rVV10 predicts that an ultrathin sheet of Ga2AlN3 [Fmm2] (3L) has an IP of 5.6 eV.
PBE predicts that In4NP2As [R3m] has a wavenumber of the lowest-lying optical phonon at the Brillouin zone centre (negative if imaginary) of 35.13 cm-1.
PBEsol predicts that TiVO4 [Cmmm] has an enthalpy of formation of -2.8 eV/atom.
HSE06@PBE predicts that the (10-10) surface of K2GeF6 [P-3m1] (14.6 Å film) has an E_vac − E_CBM of 0.9 eV.
LDA predicts that Pb2ZrTiO6 (PZT 50/50) [Amm2] has a hole eff. mass (directional harmonic avg.) of 0.551 m_e.
PBEsol predicts that CuCdGe(010) [Ima2] (6.3-Å-thick slab) has a mean nearest-neighbour distance of 2.563 Å, a film thickness (nucleus to nucleus) of 5.077 Å and a shortest interatomic distance of 2.436 Å.
HSE06@PBE gives rhombohedral germanium monotelluride a calculated energy band gap of 0.8 eV. Experiment gives it an optical gap of 0.8 eV (crystalline, approximate absorption edge, probably Burstein-shifted above the true gap).
r²SCAN predicts that ilmenite FeTiO3(10-11) (8.3-Å-thick slab) has a total magnetic moment per atom of 0.8 μ_B/atom.
optB86b-vdW gives Nb2GeS(010) [Imm2] (3.5-Å-thick slab) a vacuum work function of 4.8 eV.
LDA gives TaHfC2 [R-3m] an atomic volume of 11 Å3/atom.
LDA predicts that a neutral vacancy on the O sublattice (next to 1 Ge, 1 Si and 1 Sn) in SnGe2SiO8 [Cmm2] (24-atom simulation cell, with respect to the elemental phases) (remark: doubtful: it includes the strain energy of another functional's geometry) has a defect formation enthalpy ΔHf of 4.2 eV.
HSE06 predicts that an ultrathin sheet of CdI2-type hafnium diselenide (4L) has an IP of 6.0 eV.
PET-OMat-S (machine-learned potential) gives Hf3Ge2(100) [P4/mbm] (10.6-Å-thick slab) a surface energy σ of 2.1 J m⁻².
LDA gives orthorhombic tantalum(V) nitride(001) (20.7-Å-thick slab) (remark: doubtful: it includes the strain energy of another functional's geometry) a surface energy σ of 2.1 J m⁻².
LDA gives Rb2KCsI2Br2 [I-4m2] a calculated energy band gap of 3.4 eV.
PBE0@PBE gives a (11-20) surface slab of LaLuO3 (lanthanum lutetium oxide) (thickness ≈ 8 Å, indices referred to the ordered cell, Y substituted for the outermost La) a calculated energy band gap of 4.9 eV.
optB88-vdW predicts that SnNbS3Se [P3m1] has an average DOS within approximately ±0.4 eV of the Fermi level of 0.330 states/eV per atom.
PBE+D3(BJ) predicts that the (11-20) surface plane of Al2O3 (aluminium oxide) [R-3] (7.3-Å-thick slab) has an IP of 7.3 eV.
PBEsol gives Al [Fm-3m] an average DOS within approximately ±0.2 eV of the Fermi level of 0.407 states/eV per atom and a ⟨vF⟩ of 14.29 10⁵ m/s.
PBEsol gives the (100) surface of SrCu2Sb2 [P4/nmm] (6.8 Å film) a vacuum work function of 4.1 eV.
SevenNet-0 (machine-learned potential) gives PtCo2Fe3 [P4/mmm] a Hill shear modulus of 57.53 GPa, an aggregate Young's modulus Y (VRH) of 151.3 GPa, a single-crystal elastic constant C11 of 183.8 GPa, a single-crystal elastic constant C12 of 93.71 GPa, a single-crystal elastic constant C13 of 119.2 GPa and a single-crystal elastic constant C33 of 209.7 GPa.
PET-OMat-S (machine-learned potential) predicts that CdZn3Mg4Te8 [R3m] has a compression modulus of 36 GPa.
PBEsol predicts that the (0001) surface of HfZr4Se10 [R-3m] (15.0 Å film) has a surface energy σ of 0.7 J m⁻².
PBEsol+D3(BJ) gives the (11-20) surface of wurtzite CdS [P63mc] (4.1 Å film) a surface energy σ of 0.6 J m⁻².
PBE predicts that AlGaN2(11-20) [R-3m] (4.4-Å-thick slab) has a surface energy σ of 2.5 J m⁻².
revPBE+D3(BJ) predicts that the (010) surface of AlGa5P6 [Cm] (11.7 Å film) has an IP of 5.4 eV.
PBE predicts that the (010) surface of TaNbAl6 [C2/m] (3.9 Å film) has a surface energy σ of 2.0 J m⁻².
PBE gives Zn3Cd3TeS2Se3(10-10) [P31m] (18.9-Å-thick slab) a mean nearest-neighbour distance of 2.463 Å, a film thickness (nucleus to nucleus) of 17.22 Å and a shortest interatomic distance of 2.274 Å.
PBE gives Ti2FeS4(001) [C2/m] (10.0-Å-thick slab) (remark: doubtful) a surface energy σ of 1.5 J m⁻².
HSEsol predicts that Al8P3As5 [Cm] has a calculated widest gap in the density of states around EF of 2.037 eV and a calculated energy gap between occupied and unoccupied states of 2.037 eV.
LDA predicts that zincblende cadmium telluride(110) (11.7-Å-thick slab) has an E_vac − E_CBM of 4.4 eV. In experiments on CdTe (F-43m), the electron affinity is 4.28 eV (p-type).
r²SCAN predicts that Hf3Si3P8 [Imm2] has an average DOS within approximately ±0.4 eV of the Fermi level of 0.288 states/eV per atom.